Relaxed structures from a DFT study of interstitial As in Mg3CdTe4 (P-43m)

They can include metastable forms and reference structures, such as a clean host or a free molecule. Learned potentials proposed many of the starting structures, and made any amorphous part.

A periodic cell (AsCd12Mg36Te48, charge +3), relaxed in r2SCAN+rVV10:
97
Lattice="6.4584 12.9167 6.4584 6.4584 6.4584 -12.9167 -6.4584 12.9167 -6.4584" pbc="T T T"
Mg 3.288 19.326 -16.077
Te 4.759 14.562 -14.574
Te 1.618 17.706 -14.582
Te 4.8 27.444 -14.559
Mg 3.229 16.166 -12.893
Mg 3.292 22.509 -12.92
Cd 0.164 19.186 -12.732
Te 4.789 11.356 -11.331
Te 1.591 14.583 -11.298
Te -1.691 17.712 -11.278
Te 4.818 17.762 -11.279
Te 1.626 21.037 -11.268
Te 8.095 21.018 -11.278
Te 4.797 24.191 -11.325
Te 8.076 27.457 -11.287
Te 8.096 14.56 -11.247
Mg 3.228 9.696 -9.688
As 6.568 9.673 -9.703
Mg -0.011 16.173 -9.666
Mg 6.466 16.199 -9.695
Mg 3.234 19.391 -9.677
Mg 6.44 22.612 -9.732
Mg 3.214 25.786 -9.696
Mg 6.431 29.009 -9.699
Mg 3.191 13.092 -9.649
Mg -0.013 22.594 -9.631
Te 1.621 11.293 -8.083
Te 8.117 11.251 -8.128
Te -1.673 14.548 -8.119
Te 4.853 14.599 -8.085
Te 1.639 17.753 -8.098
Te 8.129 17.751 -8.093
Te 4.805 21.061 -8.093
Te 1.625 24.192 -8.082
Te 8.033 24.233 -8.11
Te 4.784 27.454 -8.12
Te 4.791 8.041 -8.032
Cd 6.293 19.234 -6.613
Mg 9.631 22.59 -6.618
Mg 9.683 16.114 -6.467
Mg -3.174 16.221 -6.488
Mg 3.23 16.181 -6.457
Cd 0.033 19.412 -6.468
Cd 12.873 19.36 -6.483
Cd 6.411 25.863 -6.464
Cd 6.415 12.937 -6.449
Mg 3.189 22.61 -6.435
Mg 3.184 9.715 -6.29
Cd -0.149 13.084 -6.301
Te 1.588 8.055 -4.809
Te -1.658 11.25 -4.84
Te 4.856 11.278 -4.805
Te 1.697 14.535 -4.818
Te 8.102 14.513 -4.846
Te -4.767 14.552 -4.818
Te -1.568 17.72 -4.845
Te 4.825 17.734 -4.786
Te 11.294 17.713 -4.841
Te 1.627 21.02 -4.795
Te 8.076 21.011 -4.821
Te 4.8 24.221 -4.835
Mg 9.644 19.213 -3.255
Mg -3.153 19.37 -3.318
Mg 3.223 6.461 -3.216
Mg -0.011 9.688 -3.218
Mg 3.242 12.88 -3.188
Mg 0.053 16.135 -3.232
Mg 6.463 16.09 -3.239
Mg 3.196 19.368 -3.223
Mg -0.024 22.603 -3.213
Mg 6.31 22.606 -3.223
Mg 3.182 25.82 -3.246
Te 1.618 4.792 -1.653
Te -1.58 14.525 -1.656
Te 4.798 8.079 -1.621
Te 1.63 11.252 -1.629
Te 4.82 14.538 -1.637
Te 1.635 17.733 -1.627
Te 8.049 17.712 -1.617
Te 4.789 20.991 -1.619
Te 1.617 24.212 -1.615
Cd 0.166 6.659 -0.191
Mg 3.242 9.698 0.017
Cd 0.038 12.902 0.018
Cd 6.445 12.908 -0.001
Mg 3.224 16.128 -0.016
Mg 9.661 16.106 -0.02
Cd 0.001 19.37 -0.011
Cd 6.41 19.355 0.004
Mg 3.184 22.582 -0.011
Te 4.827 11.28 1.644
Te 8.078 14.543 1.627
Te 4.797 17.727 1.629
Mg 3.234 12.926 3.197
Mg 6.44 16.137 3.181
Mg 3.202 19.349 3.198
Te 4.832 14.554 4.806

A periodic cell (AsCd12Mg36Te48, atomic moments summing to 0.5 μB), relaxed in r2SCAN+rVV10:
97
Lattice="6.4584 12.9167 6.4584 6.4584 6.4584 -12.9167 -6.4584 12.9167 -6.4584" pbc="T T T"
As 0.734 20.1 -17.214
Mg 3.163 19.41 -16.028
Te 1.627 17.67 -14.467
Te 4.877 21.017 -14.487
Mg 3.266 9.682 -12.91
Cd 0.042 12.938 -12.943
Cd 6.473 12.913 -12.882
Mg 3.283 16.105 -12.889
Mg -3.212 16.163 -12.928
Cd -0.006 19.393 -12.919
Mg 3.255 22.642 -12.907
Te 4.907 11.208 -11.254
Te 1.717 14.496 -11.282
Te 4.854 17.74 -11.285
Te -1.628 17.751 -11.278
Te 1.646 21.029 -11.301
Te 4.856 24.232 -11.275
Mg 0.091 16.153 -9.78
Mg 0.014 9.688 -9.696
Mg 3.282 12.847 -9.678
Mg 6.462 16.134 -9.69
Mg 3.267 19.398 -9.727
Mg 6.505 22.634 -9.703
Mg 3.25 25.861 -9.695
Mg 6.447 29.079 -9.71
Mg 6.493 9.615 -9.571
Te -1.535 14.532 -8.231
Te 1.607 11.304 -8.088
Te 4.813 14.555 -8.105
Te 8.097 17.747 -8.127
Te 1.678 17.76 -8.147
Te 4.861 21.03 -8.135
Te 1.648 24.217 -8.122
Te 8.141 24.202 -8.093
Te 4.842 27.48 -8.087
Te 4.73 8.097 -8.017
Te 8.078 11.338 -8.028
Mg -2.887 16.493 -6.887
Cd 0.177 19.556 -6.566
Cd -0.01 6.489 -6.47
Mg -3.228 9.727 -6.455
Mg 9.611 16.061 -6.512
Mg 3.236 16.171 -6.476
Cd 6.488 19.401 -6.489
Mg 3.303 22.665 -6.513
Mg 3.17 9.735 -6.428
Cd 6.418 12.945 -6.424
Cd -0.005 12.959 -6.431
Te 11.15 17.612 -4.854
Te 4.839 17.773 -4.855
Te -1.443 17.925 -4.927
Te 4.876 24.221 -4.85
Te 1.567 8.163 -4.822
Te 4.794 11.298 -4.813
Te -1.704 11.375 -4.805
Te 8.057 14.546 -4.796
Te 1.645 14.589 -4.824
Te 8.116 21.012 -4.826
Te 1.743 21.098 -4.842
Te -3.94 15.453 -4.589
Mg 3.223 6.54 -3.319
Mg 6.469 9.719 -3.264
Mg -0.027 16.174 -3.255
Mg -3.208 19.329 -3.262
Mg -0.001 22.599 -3.276
Mg 3.236 25.835 -3.292
Mg -3.213 6.475 -3.24
Mg -0.059 9.755 -3.223
Mg 3.215 12.937 -3.221
Mg 6.457 16.187 -3.233
Mg 9.694 19.346 -3.243
Mg 3.248 19.385 -3.239
Te 1.599 4.927 -1.762
Te 4.829 8.127 -1.688
Te 4.824 14.577 -1.657
Te 1.63 17.757 -1.658
Te -1.634 21.002 -1.677
Te 1.655 24.185 -1.704
Te -1.608 8.084 -1.636
Te 1.637 11.288 -1.636
Te 8.084 17.758 -1.618
Te 4.817 21.043 -1.642
Mg 3.231 9.677 -0.022
Cd 0.051 12.925 0.037
Cd 6.461 12.93 -0.046
Mg 3.231 16.172 -0.03
Cd 0.01 19.404 -0.014
Te 1.657 8.091 1.641
Te 4.835 11.281 1.588
Te 1.682 14.577 1.636
Te 8.1 14.556 1.595
Te 4.819 17.757 1.609
Te 1.649 21.032 1.631
Mg 3.247 12.904 3.196
Mg 6.46 16.148 3.168
Te 4.82 14.568 4.768
Cd 6.362 12.8 6.313

A periodic cell (AsCd12Mg36Te48, charge +2, atomic moments summing to 0.5 μB), relaxed in r2SCAN+rVV10:
97
Lattice="6.4584 12.9167 6.4584 6.4584 6.4584 -12.9167 -6.4584 12.9167 -6.4584" pbc="T T T"
Te 1.536 20.938 -17.793
Mg 3.245 12.888 -16.125
Mg 3.227 19.214 -16.134
Te 4.837 14.526 -14.532
Te 1.612 17.716 -14.509
Te 4.852 27.483 -14.51
Te 4.859 20.946 -14.438
Cd 6.461 12.914 -12.878
Mg 3.228 16.102 -12.916
Cd -0.016 19.365 -12.88
Cd 6.47 25.848 -12.862
Mg 3.183 22.636 -12.821
Te 4.82 11.274 -11.28
Te 1.641 14.53 -11.281
Te 8.097 14.558 -11.267
Te -1.642 17.719 -11.274
Te 4.803 17.714 -11.273
Te 1.618 20.992 -11.251
Te 8.104 21.056 -11.266
Te 4.828 24.205 -11.259
Te 8.118 27.459 -11.246
Mg 3.222 12.9 -9.684
Mg -0.005 16.118 -9.719
Mg 6.468 16.145 -9.658
Mg 3.246 19.378 -9.68
Mg 9.677 19.379 -9.685
Mg 6.436 22.608 -9.652
Mg 3.228 25.826 -9.656
Mg 6.47 29.026 -9.666
Mg 6.377 9.708 -9.632
Mg 9.672 12.996 -9.622
Te 4.816 8.064 -8.067
Te 1.648 11.255 -8.095
Te 8.066 11.307 -8.054
Te -1.601 14.498 -8.104
Te 4.809 14.55 -8.105
Te 1.669 17.678 -8.124
Te 8.103 17.744 -8.083
Te 4.816 20.998 -8.077
Te 1.633 24.187 -8.075
Te 8.099 24.185 -8.089
Te 4.824 27.461 -8.083
Cd 0.241 19.585 -6.704
Mg -3.211 16.131 -6.623
Cd 0.009 6.452 -6.459
Cd 0.032 12.872 -6.463
Cd 6.459 19.37 -6.451
Cd 6.465 25.825 -6.466
Mg 3.222 9.673 -6.448
Cd 6.407 12.982 -6.399
Mg 3.261 16.135 -6.433
Mg 9.675 16.144 -6.437
Mg 3.249 22.616 -6.448
Mg 9.661 22.601 -6.433
Te -1.564 17.854 -4.886
Te 1.636 8.084 -4.818
Te -1.606 11.252 -4.829
Te 4.819 11.269 -4.825
Te 1.648 14.521 -4.831
Te 8.106 14.549 -4.799
Te 4.839 17.728 -4.814
Te 11.282 17.724 -4.779
Te 1.664 21.009 -4.79
Te 8.088 20.996 -4.818
Te 4.846 24.19 -4.825
As -2.936 15.861 -3.554
Mg 3.218 6.435 -3.253
Mg 3.241 25.824 -3.27
Mg 0.001 9.642 -3.217
Mg 6.459 9.71 -3.225
Mg 3.264 12.918 -3.224
Mg 0.146 16.138 -3.212
Mg 6.468 16.143 -3.213
Mg 3.267 19.351 -3.213
Mg 9.663 19.379 -3.215
Mg -0.011 22.598 -3.239
Mg 6.461 22.59 -3.227
Te 4.788 8.104 -1.661
Te 1.673 11.244 -1.665
Te 1.688 24.155 -1.66
Te 1.613 4.835 -1.636
Te 4.829 14.549 -1.63
Te 8.096 17.735 -1.627
Te 1.643 17.766 -1.597
Te 4.833 21.003 -1.631
Mg 3.25 9.689 0.037
Cd 6.466 12.92 -0.001
Mg 9.685 16.138 -0.005
Mg 3.263 16.154 -0.004
Mg 3.245 22.559 0.019
Cd 0.204 12.725 0.174
Te 4.83 11.297 1.649
Te 8.101 14.545 1.632
Te 4.833 17.742 1.636
Mg 6.473 16.144 3.198
Te 4.808 14.592 4.807
Cd 6.249 12.678 6.217

A periodic cell (AsCd6Mg18Te24, charge +1), relaxed in r2SCAN+rVV10:
49
Lattice="6.4584 -6.4584 6.4584 6.4584 -6.4584 -6.4584 6.4584 12.9167 0" pbc="T T T"
Te 8.073 1.427 -4.876
Te 11.518 4.835 -4.853
Te 8.098 -4.821 -4.843
As 9.169 3.781 -3.809
Mg 9.694 -6.467 -3.269
Mg 9.683 6.538 -3.257
Mg 6.482 -3.229 -3.241
Mg 9.749 -0.06 -3.178
Mg 13.023 3.163 -3.154
Te 4.846 -4.825 -1.651
Te 11.25 -4.774 -1.695
Te 14.529 -1.597 -1.69
Te 17.685 1.677 -1.684
Te 8.136 -8.069 -1.623
Te 8.108 -1.664 -1.632
Te 1.666 -1.641 -1.644
Te 4.852 1.627 -1.636
Te 11.331 1.597 -1.606
Te 8.067 4.875 -1.456
Cd 12.763 -6.56 -0.194
Mg 16.084 -3.158 -0.087
Mg 9.695 -9.658 0.021
Cd 6.48 -6.45 -0.017
Mg 3.273 -3.218 -0.014
Mg 9.676 -3.243 0.019
Cd 6.484 -0.02 -0.021
Cd 12.947 -0.02 0.033
Mg 3.25 3.215 -0.01
Mg 9.75 3.185 0.039
Cd 6.308 6.628 0.094
Te 11.301 -8.085 1.644
Te 8.096 -4.838 1.642
Te 4.847 -1.626 1.617
Te 11.278 -1.635 1.626
Te 8.111 1.603 1.62
Te 14.559 1.655 1.628
Te 4.845 4.802 1.624
Te 11.33 4.824 1.62
Te 8.147 8.092 1.609
Mg 9.706 -6.444 3.224
Mg 6.466 -3.226 3.203
Mg 12.86 -3.219 3.199
Mg 9.688 -0.01 3.218
Mg 6.5 3.212 3.189
Mg 12.94 3.249 3.221
Mg 9.714 6.429 3.183
Te 8.119 -1.657 4.81
Te 11.242 1.69 4.792
Cd 6.556 -6.294 6.263

A periodic cell (AsCd6Mg18Te24, charge +3), relaxed in r2SCAN+rVV10 with forces of up to 0.13 eV/Å left:
49
Lattice="6.4584 -6.4584 6.4584 6.4584 -6.4584 -6.4584 6.4584 12.9167 0" pbc="T T T"
Te 8.053 -4.85 -4.874
Te 8.156 1.628 -4.887
Te 11.284 4.829 -4.82
Mg 9.621 -6.456 -3.277
Mg 6.457 -3.272 -3.274
Mg 12.877 -3.178 -3.261
Mg 9.73 0.013 -3.267
Mg 6.634 3.252 -3.269
Mg 9.714 6.463 -3.251
Mg 12.901 3.232 -3.247
Te 8.125 -8.118 -1.655
Te 11.278 -4.851 -1.732
Te 4.807 -4.774 -1.651
Te 14.547 -1.68 -1.657
Te 8.07 -1.609 -1.745
Te 4.822 1.646 -1.678
Te 17.703 1.593 -1.635
Te 11.231 1.663 -1.641
Te 8.106 4.872 -1.645
Mg 9.671 -3.22 -0.216
Cd 13.11 0.202 -0.217
Cd 12.694 6.24 -0.238
Mg 16.2 -3.189 -0.029
Mg 16.122 3.183 -0.019
Mg 9.683 3.287 -0.022
Cd 6.471 6.494 -0.031
Mg 9.61 9.648 -0.019
Cd 12.733 -6.281 0.149
Mg 3.216 3.241 0.124
Cd 6.627 -0.186 0.152
Te 11.284 -8.146 1.595
Te 8.087 -4.807 1.591
Te 4.733 -1.621 1.576
Te 11.261 -1.626 1.577
Te 8.047 1.711 1.587
Te 4.839 4.865 1.594
Te 8.06 8.092 1.64
Te 14.55 1.638 1.658
Te 11.257 4.833 1.656
Mg 9.671 -6.625 3.218
Mg 6.254 -3.243 3.2
As 9.674 -3.227 3.188
Mg 9.674 0.178 3.187
Mg 12.896 3.227 3.202
Mg 9.637 6.468 3.208
Te 8.071 -1.628 4.779
Te 11.289 1.651 4.809
Te 14.51 4.794 4.815
Cd 12.882 6.42 6.43

A periodic cell (AsCd6Mg18Te24, charge +3), relaxed in r2SCAN+rVV10:
49
Lattice="6.4584 -6.4584 6.4584 6.4584 -6.4584 -6.4584 6.4584 12.9167 0" pbc="T T T"
Te 8.188 -4.882 -4.89
Te 11.325 -1.629 -4.791
Te 8.121 1.618 -4.804
Te 11.292 4.799 -4.785
Mg 9.816 -6.507 -3.208
Mg 6.517 -3.237 -3.249
Mg 9.696 -0.025 -3.231
Mg 13.08 3.118 -3.159
Mg 6.525 3.231 -3.228
Mg 9.68 6.503 -3.069
Te 8.125 -8.061 -1.671
Te 8.151 -1.687 -1.657
Te 14.58 -1.639 -1.658
Te 11.284 1.666 -1.688
Te 4.895 -4.795 -1.646
Te 11.32 -4.826 -1.621
Te 1.774 -1.543 -1.561
Te 4.944 1.64 -1.607
Te 8.144 4.793 -1.612
Mg 3.367 3.262 -0.053
Mg 9.717 -9.513 0.026
Cd 6.506 -6.432 -0.018
Cd 12.959 -6.44 0.002
Mg 16.161 -3.405 -0.039
Mg 9.729 -3.235 -0.002
As 0.176 0.008 0.011
Cd 6.569 -0.025 -0.023
Cd 12.734 -0.007 -0.014
Cd 16.158 0.023 -0.014
Mg 9.728 3.212 0.018
Cd 6.505 6.392 0.009
Mg 3.376 -3.247 0.071
Te 8.164 -4.866 1.622
Te 8.178 1.606 1.64
Te 14.553 1.674 1.638
Te 11.39 4.798 1.596
Te 8.15 8.088 1.583
Te 11.359 -8.085 1.658
Te 11.305 -1.668 1.666
Te 4.936 -1.64 1.655
Mg 6.726 -3.097 3.125
Mg 6.417 3.096 3.117
Mg 9.74 6.41 3.059
Mg 9.847 -6.358 3.209
Mg 9.755 0.002 3.247
Mg 12.908 3.36 3.363
Te 4.92 -4.802 4.804
Te 11.396 1.611 4.823
Te 8.178 -1.601 4.883

A periodic cell (AsCd6Mg18Te24, atomic moments summing to 0.5 μB), relaxed in r2SCAN+rVV10:
49
Lattice="6.4584 -6.4584 6.4584 6.4584 -6.4584 -6.4584 6.4584 12.9167 0" pbc="T T T"
Te 8.097 -4.839 -4.859
Te 8.139 1.631 -4.78
Te 11.288 4.845 -4.779
Te 11.286 -1.655 -4.744
Mg 6.4 -3.301 -3.327
Mg 9.672 -6.401 -3.2
Mg 12.984 3.277 -3.231
Mg 9.666 6.414 -3.152
Mg 9.726 0.033 -3.145
Mg 6.555 3.199 -3.139
Mg 12.871 -3.128 -2.982
Te 8.053 -1.747 -1.765
Te 4.736 1.683 -1.661
Te 11.286 -11.233 -1.587
Te 8.123 -8.052 -1.608
Te 4.81 -4.81 -1.637
Te 1.643 -1.604 -1.6
Te 11.37 1.726 -1.625
Te 11.246 -4.812 -1.548
Te 14.563 -1.465 -1.459
Te 8.156 4.761 -1.49
Cd 6.02 -0.334 -0.249
Mg 9.674 -9.662 0.045
Cd 6.558 -6.321 -0.03
Mg 16.147 -3.192 0.042
Mg 9.717 -3.101 0.041
Cd 19.343 -0.003 0.005
Mg 3.207 3.29 0.034
Mg 9.624 9.631 -0.001
Cd 12.921 -6.424 0.057
Cd 12.901 0.147 0.134
Cd 6.474 6.401 0.076
Mg 9.845 3.261 0.193
Te 8.382 0.745 0.762
Te 8.117 -4.693 1.643
Te 11.255 -8.047 1.656
Te 4.687 -1.729 1.717
Te 11.399 -1.642 1.736
Te 11.457 5.009 1.66
Te 8.092 8.06 1.674
Te 14.586 1.697 1.759
As 8.676 2.564 2.542
Mg 9.618 -6.418 3.206
Mg 6.466 -3.193 3.281
Mg 9.728 0.038 3.253
Mg 12.901 3.284 3.288
Mg 9.724 6.474 3.277
Te 8.091 -1.558 4.84
Te 11.329 1.637 4.916

A periodic cell (AsCd6Mg18Te24, atomic moments summing to 0.5 μB), relaxed in r2SCAN+rVV10 with forces of up to 0.11 eV/Å left:
49
Lattice="6.4584 -6.4584 6.4584 6.4584 -6.4584 -6.4584 6.4584 12.9167 0" pbc="T T T"
Te 8.132 -4.922 -4.837
Te 8.113 1.655 -4.824
Te 11.298 4.839 -4.81
Mg 6.462 -3.31 -3.341
Mg 9.746 0.014 -3.3
Mg 9.797 -6.467 -3.234
Mg 12.95 3.263 -3.233
Mg 9.672 6.454 -3.243
Mg 13.03 -3.168 -3.043
Te 8.198 -1.769 -1.823
Te 4.83 -4.825 -1.687
Te 4.798 1.633 -1.716
Te 11.324 1.625 -1.665
Te 11.282 -11.246 -1.617
Te 8.143 -8.066 -1.646
Te 8.1 4.814 -1.645
Te 11.288 -4.789 -1.537
Te 14.557 -1.45 -1.452
Cd 6.238 -0.397 -0.467
Cd 6.578 -6.331 -0.067
Mg 9.901 3.358 -0.095
Mg 9.573 9.574 -0.087
Mg 9.694 -9.659 0.016
Cd 12.959 -6.472 0.011
Mg 16.149 -3.184 0.01
Cd 6.44 6.406 -0.004
Mg 9.718 -3.165 0.052
Cd 12.927 0.144 0.143
Mg 3.295 3.151 0.082
Te 11.294 -8.075 1.639
Te 4.699 -1.807 1.557
Te 11.396 5.02 1.599
Te 8.041 8.052 1.63
Te 8.1 -4.72 1.652
Te 11.272 -1.546 1.68
Te 14.569 1.751 1.731
Te 4.905 4.752 1.681
Te 7.195 0.678 1.923
As 8.798 2.65 2.113
Mg 9.644 -6.443 3.17
Mg 12.922 -3.209 3.205
Mg 12.851 3.317 3.237
Mg 9.684 6.489 3.247
Mg 6.453 -3.172 3.264
Mg 9.629 0.027 3.269
Te 8.083 -8.066 4.803
Te 11.274 1.651 4.842
Te 8.16 -1.707 4.94
Cd 12.899 6.455 6.433

A periodic cell (AsCd6Mg18Te24, atomic moments summing to 0.5 μB), relaxed in r2SCAN+rVV10:
49
Lattice="6.4584 -6.4584 6.4584 6.4584 -6.4584 -6.4584 6.4584 12.9167 0" pbc="T T T"
Te 7.507 -4.407 -5.558
Te 11.229 -1.658 -4.802
Te 8.147 1.67 -4.799
Te 11.3 4.779 -4.835
As 8.456 -4.858 -3.215
Mg 12.889 -3.227 -3.189
Mg 9.725 0.061 -3.206
Mg 12.966 3.214 -3.232
Mg 9.697 6.409 -3.236
Mg 6.473 -3.127 -3.088
Mg 10.006 -6.822 -2.994
Te 14.563 -1.634 -1.65
Te 4.796 1.69 -1.671
Te 8.066 4.809 -1.66
Te 11.267 8.046 -1.653
Te 8.077 -1.421 -1.57
Te 11.327 1.661 -1.621
Te 11.422 -4.871 -1.507
Te 14.595 4.661 -1.523
Mg 3.235 3.381 -0.167
Mg 9.64 -3.215 -0.124
Mg 9.657 9.619 -0.05
Mg 16.155 -3.246 -0.04
Cd 12.918 -0.031 -0.014
Cd 6.441 0.172 0.039
Mg 9.695 3.257 -0.042
Cd 6.406 6.407 -0.019
Cd 12.939 6.43 -0.049
Cd 13.001 -6.52 0.143
Mg 16.231 3.135 0.102
Te 4.866 -1.687 1.497
Te 8.088 -4.806 1.557
Te 11.247 -1.656 1.57
Te 14.562 1.551 1.639
Te 8.098 1.747 1.644
Te 11.296 4.814 1.608
Te 8.046 8.065 1.574
Te 11.243 -8.048 1.725
Mg 9.695 0.041 3.122
Mg 9.634 6.428 3.138
Mg 9.635 -6.385 3.212
Mg 6.467 -3.246 3.158
Mg 12.896 -3.21 3.175
Mg 12.908 3.166 3.164
Te 8.045 -1.522 4.687
Te 14.576 4.747 4.722
Te 11.202 8.089 4.687
Te 11.275 1.607 4.789
Cd 12.764 6.238 6.199

A periodic cell (AsCd12Mg36Te48, atomic moments summing to 0.5 μB), relaxed in r2SCAN+rVV10:
97
Lattice="6.4584 12.9167 6.4584 6.4584 6.4584 -12.9167 -6.4584 12.9167 -6.4584" pbc="T T T"
Mg 3.239 12.924 -16.133
Mg 0.028 16.128 -16.124
As 1.884 20.932 -16.101
Te 4.83 14.557 -14.542
Te 1.648 17.596 -14.421
Cd 0.009 19.418 -12.985
Mg 3.209 22.636 -12.985
Mg 3.27 9.716 -12.894
Cd 0 12.925 -12.926
Cd 6.449 12.911 -12.889
Cd 6.444 25.846 -12.911
Mg 3.262 16.053 -12.807
Cd 6.55 19.339 -12.792
Te -1.62 17.768 -11.323
Te 1.643 21.034 -11.327
Te 4.813 24.203 -11.293
Te 4.778 11.365 -11.223
Te 1.591 14.534 -11.229
Te 4.834 17.729 -11.237
Te 8.123 21.058 -11.241
Mg 3.224 6.488 -9.694
Mg 0.002 9.706 -9.699
Mg -3.22 12.934 -9.706
Mg 9.669 12.966 -9.669
Mg -0.008 16.194 -9.702
Mg 3.22 19.405 -9.704
Mg 0.013 22.608 -9.705
Mg 6.456 22.641 -9.676
Mg 3.233 25.826 -9.683
Mg 6.446 9.813 -9.56
Mg 3.193 12.961 -9.625
Mg 6.469 16.139 -9.646
Te 4.757 8.131 -8.082
Te 1.608 11.298 -8.078
Te -1.612 14.561 -8.12
Te 4.795 14.602 -8.052
Te 8.105 17.737 -8.064
Te 1.617 17.779 -8.1
Te 4.824 21.027 -8.105
Te 1.627 24.206 -8.095
Te 8.109 24.211 -8.079
Te 4.815 27.47 -8.096
Te 8.066 11.47 -7.994
Mg -3.165 16.301 -6.644
Mg 3.234 3.239 -6.458
Cd 0.003 6.479 -6.47
Cd 6.464 19.405 -6.465
Mg 3.223 22.61 -6.468
Mg 3.217 9.738 -6.442
Cd 0.03 12.973 -6.449
Cd 6.426 13.046 -6.352
Mg 3.213 16.212 -6.447
Mg 9.699 16.151 -6.426
Cd -0.045 19.354 -6.44
Te -5.365 15.016 -5.56
Te -1.568 11.224 -4.886
Te 1.632 20.988 -4.857
Te 1.632 8.126 -4.849
Te 4.82 11.311 -4.795
Te 1.649 14.592 -4.808
Te -1.681 17.728 -4.788
Te 11.307 17.744 -4.794
Te 4.835 17.775 -4.818
Te 8.102 21.035 -4.836
Te 4.818 24.203 -4.84
Te 8.11 14.62 -4.743
Mg 3.264 6.518 -3.309
Mg 0.001 22.574 -3.279
Mg 0.025 9.664 -3.216
Mg 3.219 12.933 -3.21
Mg -0.007 16.142 -3.207
Mg 6.442 16.194 -3.189
Mg 3.224 19.387 -3.233
Mg -2.922 12.587 -2.955
Te 1.61 4.948 -1.754
Te 4.83 21.017 -1.658
Te 1.671 24.137 -1.704
Te 4.836 8.097 -1.647
Te 1.637 11.284 -1.625
Te 4.813 14.572 -1.624
Te 1.624 17.766 -1.641
Te 8.108 17.764 -1.626
Te -1.627 21.044 -1.629
Te -1.493 14.536 -1.504
Mg 3.233 9.677 -0.022
Cd 6.452 12.927 -0.005
Mg 3.219 16.174 -0.008
Mg 3.226 22.571 -0.009
Te 1.633 8.119 1.63
Te 4.824 11.271 1.614
Te 8.09 14.56 1.629
Te 4.817 17.769 1.613
Te 1.641 21.006 1.639
Mg 3.194 12.878 3.19
Mg 6.446 16.165 3.196
Te 4.738 14.569 4.721
Cd 6.311 12.734 6.228

A periodic cell (AsCd6Mg18Te24, charge +2, atomic moments summing to 0.5 μB), relaxed in r2SCAN+rVV10 with forces of up to 0.21 eV/Å left:
49
Lattice="6.4584 -6.4584 6.4584 6.4584 -6.4584 -6.4584 6.4584 12.9167 0" pbc="T T T"
Te 11.424 4.712 -4.954
Te 8.175 1.601 -4.884
Te 8.049 -4.776 -4.769
Te 11.264 -1.697 -4.768
Mg 6.406 -3.095 -3.315
Mg 12.979 3.145 -3.276
Mg 9.791 6.05 -3.292
Mg 9.647 -6.414 -3.183
Mg 12.943 -3.259 -3.198
Mg 9.696 -0.012 -3.212
As 8.258 8.074 -2.047
Te 11.112 8.14 -1.736
Te 11.268 -4.805 -1.623
Te 14.636 -1.655 -1.644
Te 8.042 -1.611 -1.649
Te 4.799 1.649 -1.624
Te 11.385 1.569 -1.626
Te 17.636 1.711 -1.627
Te 8.101 4.607 -1.632
Te 14.467 4.832 -1.642
Mg 16.234 -3.315 -0.076
Mg 9.618 -3.237 -0.052
Cd 12.862 -12.738 0.008
Mg 9.686 -9.551 0.021
Cd 12.937 -6.434 -0.049
Mg 3.203 -2.989 0.034
Cd 12.816 -0.256 -0.044
Cd 6.441 0.027 -0.007
Mg 9.718 3.053 0.016
Mg 3.206 3.224 0.013
Cd 6.458 6.249 0.05
Cd 12.839 6.441 -0.009
Te 8.126 8.08 1.478
Te 11.232 -7.965 1.619
Te 7.944 -4.76 1.562
Te 11.164 4.853 1.563
Te 11.242 -1.757 1.658
Te 4.811 -1.545 1.682
Te 8.096 1.586 1.677
Te 14.569 1.557 1.696
Mg 9.648 -6.29 3.146
Mg 12.919 -3.369 3.163
Mg 9.707 -0.059 3.207
Mg 12.835 3.487 3.202
Mg 9.662 6.515 3.203
Mg 6.411 -3.173 3.259
Te 11.459 1.559 4.734
Te 8.059 -7.884 4.792
Te 8.105 -1.637 4.83

A periodic cell (AsCd6Mg18Te24, charge +3), relaxed in HSE06:
49
Lattice="6.4584 -6.4584 6.4584 6.4584 -6.4584 -6.4584 6.4584 12.9167 0" pbc="T T T"
Cd 6.405 -6.327 -6.319
Te 8.234 -4.775 -4.793
Te 8.169 1.652 -4.762
Te 11.397 4.777 -4.835
Mg 9.823 0.012 -3.289
Mg 9.73 6.297 -3.281
Mg 9.822 -6.459 -3.152
Mg 3.258 -3.222 -3.237
As 6.62 -3.203 -3.236
Mg 6.509 3.248 -3.216
Mg 12.988 3.155 -3.236
Te 8.141 -8.092 -1.694
Te 8.185 -1.653 -1.656
Te 4.889 -4.831 -1.622
Te 11.38 -4.805 -1.622
Te 14.663 -1.669 -1.626
Te 1.661 -1.622 -1.64
Te 11.345 1.624 -1.621
Te 4.887 1.655 -1.611
Te 8.153 4.809 -1.625
Mg 16.176 3.179 -0.159
Cd 13.19 -6.296 -0.13
Cd 12.86 -0.174 -0.142
Mg 9.806 -3.267 0.025
Mg 16.218 -3.264 0.014
Cd 6.502 0.027 -0.007
Mg 9.72 3.19 -0.017
Mg 3.379 3.341 -0.011
Cd 6.541 6.449 -0.014
Cd 6.674 -6.633 0.147
Mg 3.254 -3.182 0.144
Te 11.292 -8.037 1.586
Te 8.112 -4.771 1.608
Te 4.889 -1.584 1.632
Te 8.162 1.592 1.611
Te 14.597 1.632 1.63
Te 11.291 4.822 1.601
Te 8.167 8.056 1.634
Te 11.328 -1.638 1.654
Te 4.955 4.829 1.656
Mg 6.493 -3.184 3.221
Mg 9.732 -0.005 3.227
Mg 6.578 3.212 3.211
Mg 12.796 3.207 3.234
Mg 9.739 6.439 3.234
Mg 9.697 -6.285 3.264
Te 4.921 -4.847 4.786
Te 8.158 -1.664 4.819
Te 11.318 1.584 4.853
